First-principles data

* clean Nb(110), ordered monolayer of the thiol C6H6S (R-SH → RS* + ½ H2, R = phenyl): rev-vdW-DF2 (remark: not checked against measurements; a small difference, which magnifies errors) reaction energy per added molecule (on going from 4.34 to 5.21 per nm², negative if favourable) -1.7 eV
* pristine AlN(10-10), ordered monolayer of the phosphonic acid C18H39O3P (R-PO(OH)2 → RPO3H* + H*, R = octadecyl, H* on a surface anion): BEEF-vdW on rev-vdW-DF2 geometries (remark: not checked against measurements; a small difference, which magnifies errors; at one density or more, protons moved, so the layer isn't quite the equation's product; at one density or more, the molecules pull a cation off the surface, and may etch it) reaction energy per added molecule (on going from 3.24 to 4.32 per nm², negative if favourable) -3.4 eV
* clean Ir(111), ordered monolayer of the thiol C10H5F17S (R-SH → RS* + ½ H2, R = 1H,1H,2H,2H-perfluorodecyl): r²SCAN+rVV10 on rev-vdW-DF2 geometries (remark: not checked against measurements; a thicker slab probably binds a little more strongly; a small difference, which magnifies errors) reaction energy per added molecule (on going from 2.24 to 2.62 per nm², negative if favourable) -2.8 eV, reaction energy per added molecule (on going from 2.62 to 3.14 per nm², negative if favourable) -2.5 eV
* bare TiC(100), ordered monolayer of the phosphonic acid C4H11O3P (R-PO(OH)2 → RPO3H* + ½ H2, R = butyl): rev-vdW-DF2 (remark: not checked against measurements; a small difference, which magnifies errors) reaction energy per added molecule (on going from 3.06 to 3.57 per nm², negative if favourable) -2.3 eV, reaction energy per added molecule (on going from 3.57 to 4.29 per nm², negative if favourable) -1.9 eV
* clean Mo(110), ordered monolayer of the amine C6H7N (R-NH2 → RNH2*, R = phenyl): r²SCAN+rVV10 on rev-vdW-DF2 geometries (remark: not checked against measurements; a small difference, which magnifies errors) reaction energy per added molecule (on going from 4.09 to 4.77 per nm², negative if favourable) 0.4 eV
* uncoated rutile-phase SnO2(110), ordered monolayer of the carboxylic acid C12H22O2 (R-COOH → RCOO* + H*, R = undec-10-enyl, H* on a surface anion): rev-vdW-DF2 (remark: not checked against measurements; sensitive to the slab's thickness; a small difference, which magnifies errors; at one density or more, not every molecule is bonded to the surface; at one density or more, protons moved, so the layer isn't quite the equation's product) reaction energy per added molecule (on going from 3.11 to 4.66 per nm², negative if favourable) -1.6 eV
* uncoated rutile-phase TiO2(110), ordered monolayer of the phosphonic acid C11H23O3P (R-PO(OH)2 → RPO3H* + H*, R = undec-10-enyl, H* on a surface anion): optB88-vdW on rev-vdW-DF2 geometries (remark: not checked against measurements; sensitive to the slab's thickness; a small difference, which magnifies errors; at one density or more, not every molecule is bonded to the surface; at one density or more, protons moved, so the layer isn't quite the equation's product) reaction energy per added molecule (on going from 3.49 to 5.23 per nm², negative if favourable) -2.2 eV
* clean Co(0001), ordered monolayer of the carboxylic acid C12H25NO2 (R-COOH → RCOO* + ½ H2, R = 11-aminoundecyl): BEEF-vdW on rev-vdW-DF2 geometries (remark: not checked against measurements; a small difference, which magnifies errors) reaction energy per added molecule (on going from 3.81 to 4.76 per nm², negative if favourable) -1.3 eV, reaction energy per added molecule (on going from 4.76 to 5.44 per nm², negative if favourable) -0.1 eV
* bare tetragonal SrTiO3(001), TiO2-ended, ordered monolayer of the alcohol C8H18O (R-OH → RO* + H*, R = octyl, H* on a surface anion): BEEF-vdW on rev-vdW-DF2 geometries (remark: not checked against measurements; a small difference, which magnifies errors) reaction energy per added molecule (on going from 3.30 to 4.95 per nm², negative if favourable) -1.2 eV
* Ge(111):H (1 H per topmost Ge), ordered monolayer of the alkyne C20H38 (Ge-H* + R-C≡CH → Ge-CH=CHR*, R = octadecyl): optB88-vdW on rev-vdW-DF2 geometries (remark: not checked against measurements; a small difference, which magnifies errors) reaction energy per added molecule (on going from 3.61 to 4.81 per nm², negative if favourable) -4.4 eV
* unmodified ZrO2(001) in the monoclinic phase, ordered monolayer of the amine C12H27N (R-NH2 → RNH2*, R = dodecyl): rev-vdW-DF2 (remark: not checked against measurements; the surface may rebuild to a lower form; a small difference, which magnifies errors; at one density or more, includes a rearrangement of the surface) reaction energy per added molecule (on going from 2.48 to 3.73 per nm², negative if favourable) -2.2 eV
* pristine NiAl(110), ordered monolayer of the thiol C11H24OS (R-SH → RS* + ½ H2, R = 11-hydroxyundecyl): rev-vdW-DF2 (remark: not checked against measurements; a small difference, which magnifies errors) reaction energy per added molecule (on going from 3.46 to 4.33 per nm², negative if favourable) -2.3 eV